Simulation summary

monoclinic Sr₆MgFe₂WO₁₄ (C2, no. 5), neutral O vacancy defect (Vac_{O}), O-rich growth conditions by r²SCAN+U → formation energy 0.83 eV